crystal & space group & case & method & cell volume per atom [Å3/atom] \\
\hline
ScAlN2 & R-3m & at 12 GPa & PBEsol & 9.3 \\